{"compound": "Sc₅Pt₄Sn", "space_group": "P4/mmm", "method": "AM05", "remark": "doubtful: it includes the strain energy of another functional's geometry", "formation energy per atom [eV atom⁻¹]": -1.04}
{"compound": "Sc4SnSbTe2", "space_group": "P2/m", "method": "MACE-MPA-0 (machine-learned potential)", "formation energy per atom [eV atom⁻¹]": -0.98}
{"compound": "Sc₂Ge₂O₇", "space_group": "P4₃2₁2", "method": "vdW-DF-cx", "remark": "doubtful: it includes the strain energy of another functional's geometry", "formation energy per atom [eV atom⁻¹]": -2.62}
{"compound": "double perovskite Ba₂LuRuO₆", "system": "R3̄ before relaxation", "method": "SOGGA", "remark": "not the ground state", "formation energy per atom [eV atom⁻¹]": -2.53}
{"compound": "SrMgIn₂Ga₂", "space_group": "P3̄m1", "method": "LDA", "remark": "doubtful: it includes the strain energy of another functional's geometry", "formation energy per atom [eV atom⁻¹]": -0.30}
{"compound": "CsIH₆", "space_group": "R3̄m", "method": "rSCAN", "formation energy per atom [eV atom⁻¹]": 0.69}
{"compound": "BeCdHgSe3", "space_group": "Cm", "method": "PBEsol", "formation energy per atom [eV atom⁻¹]": -0.48}
{"compound": "BaSbTe₂F", "space_group": "C2/m", "method": "rVV10", "formation energy per atom [eV atom⁻¹]": -1.61}
{"compound": "NbRh₄Al", "space_group": "F4̄3m", "method": "HSE06", "formation energy per atom [eV atom⁻¹]": -0.35}
{"compound": "Sn3S4Te2", "space_group": "P3m1", "method": "SCAN+rVV10", "formation energy per atom [eV atom⁻¹]": -0.07}
{"compound": "Zn6SSe4Te", "space_group": "P3m1", "method": "PBEsol", "formation energy per atom [eV atom⁻¹]": -0.62}
{"compound": "C₄H₇I₂NS₂", "space_group": "Cc", "method": "WC", "remark": "doubtful: it includes the strain energy of another functional's geometry", "formation energy per atom [eV atom⁻¹]": -0.18}
{"compound": "SmGd₂AlN", "space_group": "P4/mmm", "method": "PBEsol", "formation energy per atom [eV atom⁻¹]": -0.88}
{"compound": "Fe₃InCd₂", "space_group": "P4/mmm", "method": "HSE06", "remark": "doubtful: it includes the strain energy of another functional's geometry", "formation energy per atom [eV atom⁻¹]": 0.25}
{"compound": "NbCl₅", "space_group": "P6₃/mmc", "measured": "NbCl5 (monoclinic, C2/m): formation enthalpy = -797.5 kJ/mol, or -1.378 eV/atom (298 K)", "method": "r2SCAN+D3(BJ)", "formation energy per atom [eV atom⁻¹]": -1.50}
{"compound": "MgCd5Se2Te4", "space_group": "P3m1", "method": "PET-OMat-S (machine-learned potential)", "formation energy per atom [eV atom⁻¹]": -0.57}
{"compound": "Hf₃GeO₈", "space_group": "Cmmm", "method": "r2SCAN", "formation energy per atom [eV atom⁻¹]": -3.01}
{"compound": "C₂₂H₂₄Te₄", "space_group": "P1̄", "method": "HSE06+D3(BJ)", "remark": "doubtful: the cell isn't fully relaxed", "formation energy per atom [eV atom⁻¹]": 0.04}
{"compound": "SrMgAg₂In₂", "space_group": "P3̄m1", "method": "r2SCAN+SOC", "formation energy per atom [eV atom⁻¹]": -0.33}
{"compound": "FePdMn₂N", "space_group": "P4/mmm", "method": "PET-OMat-S (machine-learned potential)", "formation energy per atom [eV atom⁻¹]": -0.26}
{"compound": "Ti₃TaNb₂GeSi₂", "space_group": "Ima2", "method": "revTPSS", "remark": "doubtful: it includes the strain energy of another functional's geometry", "formation energy per atom [eV atom⁻¹]": -0.70}
{"compound": "Mg2SnGeO6", "space_group": "C2/m", "method": "MACE-MPA-0 (machine-learned potential)", "formation energy per atom [eV atom⁻¹]": -2.11}
{"compound": "CaPtO₃", "space_group": "P6₃mc", "method": "RPA@r2SCAN", "formation energy per atom [eV atom⁻¹]": -1.50}
{"compound": "Cd₂Al₂Te₅", "space_group": "P3̄m1", "method": "PBEsol+D3", "remark": "doubtful: it includes the strain energy of another functional's geometry", "formation energy per atom [eV atom⁻¹]": -0.29}